Al0.45Ti0.3Hf0.25O1.775 glass by r²SCAN+rVV10 (remark: a learned potential made the glass) => harmonic heat capacity (100 K) 0.166 J/(g K), harmonic heat capacity (150 K) 0.272 J/(g K), harmonic heat capacity (200 K) 0.361 J/(g K), harmonic heat capacity (250 K) 0.431 J/(g K), harmonic heat capacity (300 K) 0.484 J/(g K), harmonic heat capacity (400 K) 0.555 J/(g K)
amorphous Sb14Sn10Te76 by r²SCAN+rVV10 (remark: a learned potential made the glass) => harmonic heat capacity (500 K) 0.197 J/(g K), harmonic heat capacity (600 K) 0.197 J/(g K)
glassy B16W60Zr24 by r²SCAN (remark: a learned potential made the glass) => harmonic heat capacity (100 K) 0.113 J/(g K), harmonic heat capacity (150 K) 0.139 J/(g K), harmonic heat capacity (200 K) 0.153 J/(g K), harmonic heat capacity (250 K) 0.162 J/(g K), harmonic heat capacity (300 K) 0.168 J/(g K), harmonic heat capacity (400 K) 0.175 J/(g K)
Al0.62Si0.28Zr0.1O1.69 glass by r²SCAN+rVV10 (remark: a learned potential made the glass) => harmonic heat capacity (500 K) 0.908 J/(g K), harmonic heat capacity (600 K) 0.959 J/(g K)
As18Ge23Sb18Se41 glass by r²SCAN+rVV10 (remark: a learned potential made the glass) => harmonic heat capacity (100 K) 0.209 J/(g K), harmonic heat capacity (150 K) 0.248 J/(g K), harmonic heat capacity (200 K) 0.266 J/(g K), harmonic heat capacity (250 K) 0.276 J/(g K), harmonic heat capacity (300 K) 0.281 J/(g K), harmonic heat capacity (400 K) 0.287 J/(g K)
amorphous Al61Si23Y16 oxide by r²SCAN+rVV10 (remark: a learned potential made the glass) => harmonic heat capacity (500 K) 0.860 J/(g K), harmonic heat capacity (600 K) 0.906 J/(g K)
Sn0.39Ga0.22Zn0.22Al0.17O1.585 glass by r²SCAN+rVV10 (remark: a learned potential made the glass) => harmonic heat capacity (500 K) 0.538 J/(g K), harmonic heat capacity (600 K) 0.557 J/(g K)
amorphous Ge42Se58 by r²SCAN+rVV10 (remark: a learned potential made the glass) => harmonic heat capacity (500 K) 0.320 J/(g K), harmonic heat capacity (600 K) 0.322 J/(g K)
SiYOxNy glass (Si:Y = 61:39, O:N = 86:14) by r²SCAN+rVV10 (remark: a learned potential made the glass) => harmonic heat capacity (100 K) 0.214 J/(g K), harmonic heat capacity (150 K) 0.331 J/(g K), harmonic heat capacity (200 K) 0.426 J/(g K), harmonic heat capacity (250 K) 0.502 J/(g K), harmonic heat capacity (300 K) 0.563 J/(g K), harmonic heat capacity (400 K) 0.652 J/(g K)
amorphous Ge31Sb16As11Se42 by r²SCAN+rVV10 (remark: a learned potential made the glass) => harmonic heat capacity (100 K) 0.212 J/(g K), harmonic heat capacity (150 K) 0.251 J/(g K), harmonic heat capacity (200 K) 0.270 J/(g K), harmonic heat capacity (250 K) 0.280 J/(g K), harmonic heat capacity (300 K) 0.285 J/(g K), harmonic heat capacity (400 K) 0.291 J/(g K)
Hf0.65Ta0.35O2.175 glass by r²SCAN+rVV10 (remark: a learned potential made the glass) => harmonic heat capacity (500 K) 0.328 J/(g K), harmonic heat capacity (600 K) 0.339 J/(g K)
amorphous H40Si37B18C5 at 1.777 g/cm³ by r²SCAN+rVV10 (remark: a learned potential made the glass; the alloy has partly unmixed) => harmonic heat capacity (500 K) 1.30 J/(g K), harmonic heat capacity (600 K) 1.39 J/(g K)
As36Ge28S36 glass by r²SCAN+rVV10 (remark: a learned potential made the glass) => harmonic heat capacity (100 K) 0.245 J/(g K), harmonic heat capacity (150 K) 0.314 J/(g K), harmonic heat capacity (200 K) 0.352 J/(g K), harmonic heat capacity (250 K) 0.374 J/(g K), harmonic heat capacity (300 K) 0.388 J/(g K), harmonic heat capacity (400 K) 0.403 J/(g K)
glassy Mo77Si23 by r²SCAN (remark: a learned potential made the glass) => harmonic heat capacity (100 K) 0.168 J/(g K), harmonic heat capacity (150 K) 0.224 J/(g K), harmonic heat capacity (200 K) 0.254 J/(g K), harmonic heat capacity (250 K) 0.272 J/(g K), harmonic heat capacity (300 K) 0.282 J/(g K), harmonic heat capacity (400 K) 0.294 J/(g K)
amorphous La38Nb34Hf28 oxide by r²SCAN+rVV10 (remark: a learned potential made the glass) => harmonic heat capacity (100 K) 0.158 J/(g K), harmonic heat capacity (150 K) 0.229 J/(g K), harmonic heat capacity (200 K) 0.282 J/(g K), harmonic heat capacity (250 K) 0.321 J/(g K), harmonic heat capacity (300 K) 0.349 J/(g K), harmonic heat capacity (400 K) 0.384 J/(g K)
an amorphous solid of 100.0% C by atoms, at 3.4 g/cm³ by r²SCAN+rVV10 (remark: a learned potential made the glass; the glass is under strong stress) => harmonic heat capacity (500 K) 1.16 J/(g K), harmonic heat capacity (600 K) 1.36 J/(g K)
Si–N–H glass (74 at.% Si, 6 at.% N and 20 at.% H, ρ = 2.265 g/cm³) by r²SCAN+rVV10 (remark: a learned potential made the glass) => harmonic heat capacity (100 K) 0.300 J/(g K), harmonic heat capacity (150 K) 0.471 J/(g K), harmonic heat capacity (200 K) 0.609 J/(g K), harmonic heat capacity (250 K) 0.713 J/(g K), harmonic heat capacity (300 K) 0.789 J/(g K), harmonic heat capacity (400 K) 0.888 J/(g K)
Hf0.59Zr0.35Ba0.06O1.94 glass by r²SCAN+rVV10 (remark: a learned potential made the glass) => harmonic heat capacity (100 K) 0.133 J/(g K), harmonic heat capacity (150 K) 0.199 J/(g K), harmonic heat capacity (200 K) 0.251 J/(g K), harmonic heat capacity (250 K) 0.290 J/(g K), harmonic heat capacity (300 K) 0.318 J/(g K), harmonic heat capacity (400 K) 0.353 J/(g K)
Al0.77La0.18Si0.05O1.525 glass by r²SCAN+rVV10 (remark: a learned potential made the glass) => harmonic heat capacity (500 K) 0.744 J/(g K), harmonic heat capacity (600 K) 0.781 J/(g K)
Nb0.67Ti0.2Pb0.13O2.205 glass by r²SCAN+rVV10 (remark: a learned potential made the glass) => harmonic heat capacity (100 K) 0.190 J/(g K), harmonic heat capacity (150 K) 0.282 J/(g K), harmonic heat capacity (200 K) 0.353 J/(g K), harmonic heat capacity (250 K) 0.406 J/(g K), harmonic heat capacity (300 K) 0.446 J/(g K), harmonic heat capacity (400 K) 0.498 J/(g K)
AlSiOxNy glass (Al:Si = 78:22, O:N = 50:50) by r²SCAN+rVV10 (remark: a learned potential made the glass) => harmonic heat capacity (500 K) 0.997 J/(g K), harmonic heat capacity (600 K) 1.06 J/(g K)
amorphous Fe39Co34B27 by r²SCAN (remark: a learned potential made the glass) => harmonic heat capacity (100 K) 0.224 J/(g K), harmonic heat capacity (150 K) 0.328 J/(g K), harmonic heat capacity (200 K) 0.395 J/(g K), harmonic heat capacity (250 K) 0.439 J/(g K), harmonic heat capacity (300 K) 0.469 J/(g K), harmonic heat capacity (400 K) 0.504 J/(g K)
Si0.66Mg0.26La0.08O1.7 glass by r²SCAN+rVV10 (remark: a learned potential made the glass) => harmonic heat capacity (100 K) 0.250 J/(g K), harmonic heat capacity (150 K) 0.392 J/(g K), harmonic heat capacity (200 K) 0.508 J/(g K), harmonic heat capacity (250 K) 0.602 J/(g K), harmonic heat capacity (300 K) 0.678 J/(g K), harmonic heat capacity (400 K) 0.791 J/(g K)
Sn0.75Al0.17In0.08O1.875 glass by r²SCAN+rVV10 (remark: a learned potential made the glass) => harmonic heat capacity (100 K) 0.158 J/(g K), harmonic heat capacity (150 K) 0.241 J/(g K), harmonic heat capacity (200 K) 0.309 J/(g K), harmonic heat capacity (250 K) 0.360 J/(g K), harmonic heat capacity (300 K) 0.398 J/(g K), harmonic heat capacity (400 K) 0.448 J/(g K)
amorphous Ti67Nb25Si8 oxide by r²SCAN+rVV10 (remark: a learned potential made the glass) => harmonic heat capacity (100 K) 0.224 J/(g K), harmonic heat capacity (150 K) 0.359 J/(g K), harmonic heat capacity (200 K) 0.467 J/(g K), harmonic heat capacity (250 K) 0.549 J/(g K), harmonic heat capacity (300 K) 0.610 J/(g K), harmonic heat capacity (400 K) 0.692 J/(g K)
Ge17S83 glass by r²SCAN+rVV10 (remark: a learned potential made the glass) => harmonic heat capacity (100 K) 0.323 J/(g K), harmonic heat capacity (150 K) 0.423 J/(g K), harmonic heat capacity (200 K) 0.489 J/(g K), harmonic heat capacity (250 K) 0.532 J/(g K), harmonic heat capacity (300 K) 0.560 J/(g K), harmonic heat capacity (400 K) 0.592 J/(g K)
As24Ge32Te44 glass by r²SCAN+rVV10 (remark: a learned potential made the glass) => harmonic heat capacity (100 K) 0.191 J/(g K), harmonic heat capacity (150 K) 0.222 J/(g K), harmonic heat capacity (200 K) 0.235 J/(g K), harmonic heat capacity (250 K) 0.242 J/(g K), harmonic heat capacity (300 K) 0.246 J/(g K), harmonic heat capacity (400 K) 0.251 J/(g K)
amorphous Si66Ba18Al16 oxynitride with 59% N by r²SCAN+rVV10 (remark: a learned potential made the glass) => harmonic heat capacity (100 K) 0.185 J/(g K), harmonic heat capacity (150 K) 0.293 J/(g K), harmonic heat capacity (200 K) 0.388 J/(g K), harmonic heat capacity (250 K) 0.469 J/(g K), harmonic heat capacity (300 K) 0.536 J/(g K), harmonic heat capacity (400 K) 0.635 J/(g K)
glassy Zr0.7Cu0.3 by r²SCAN (remark: a learned potential made the glass) => harmonic heat capacity (100 K) 0.218 J/(g K), harmonic heat capacity (150 K) 0.258 J/(g K), harmonic heat capacity (200 K) 0.275 J/(g K), harmonic heat capacity (250 K) 0.284 J/(g K), harmonic heat capacity (300 K) 0.289 J/(g K), harmonic heat capacity (400 K) 0.294 J/(g K)
carbon-hydrogen glass (80 at.% C and 20 at.% H, ρ = 2.340 g/cm³) by r²SCAN+rVV10 (remark: a learned potential made the glass) => harmonic heat capacity (500 K) 1.40 J/(g K), harmonic heat capacity (600 K) 1.60 J/(g K)
La0.5Pb0.5O1.25 glass by r²SCAN+rVV10 (remark: a learned potential made the glass; the cells have voids) => harmonic heat capacity (100 K) 0.149 J/(g K), harmonic heat capacity (150 K) 0.195 J/(g K), harmonic heat capacity (200 K) 0.224 J/(g K), harmonic heat capacity (250 K) 0.243 J/(g K), harmonic heat capacity (300 K) 0.255 J/(g K), harmonic heat capacity (400 K) 0.269 J/(g K)
glassy Cr5Fe77P18 by r²SCAN (remark: a learned potential made the glass) => harmonic heat capacity (100 K) 0.252 J/(g K), harmonic heat capacity (150 K) 0.346 J/(g K), harmonic heat capacity (200 K) 0.396 J/(g K), harmonic heat capacity (250 K) 0.425 J/(g K), harmonic heat capacity (300 K) 0.442 J/(g K), harmonic heat capacity (400 K) 0.461 J/(g K)